Calculated properties

Within PET-MAD-S 1.6 (machine-learned potential), Hg<sub>Sr</sub> in NaCl-type SrTe (site fraction 1/16) is found to have a substitutional energy of 4.63 eV.
N substituting for S in Ge2SSe (Pmn21) (1 in 8) was studied in rVV10, where its substitutional energy equals 2.31 eV.
Within MACE-MPA-0 (machine-learned potential), Cl<sub>S</sub> (site 3 of 4) in WMo<sub>3</sub>S<sub>4</sub>Te<sub>4</sub> (P3m1) (site fraction 1/16) (remark: doubtful: it includes the strain energy of another functional's geometry) is found to have a substitutional energy of 0.32 eV.
Within PBEsol, Ca<sub>K</sub> in K<sub>2</sub>ZrO<sub>3</sub> (Pnma) (site fraction 1/8) is found to have a substitutional energy of -0.29 eV.
Within PBEsol, Au<sub>Pt</sub> in Cs<sub>2</sub>PtC<sub>2</sub> (P-3m1) (site fraction 1/6) is found to have a substitutional energy of 1.09 eV.
Within PBEsol, N<sub>O</sub> (site 1 of 2) in Mg<sub>3</sub>TeO<sub>6</sub> (R-3) (site fraction 1/24) is found to have a substitutional energy of 5.35 eV.
Sb<sub>Se</sub> (site 1 of 2) in Mo<sub>2</sub>SSe<sub>2</sub>Te (P3m1) (site fraction 1/8) was studied in r2SCAN+D3(BJ), where its substitutional energy equals 2.03 eV.
Fe substituting for Mn in PtMn (P4/mmm) (1 in 16) was studied in PBEsol, where its substitutional energy equals 0.31 eV.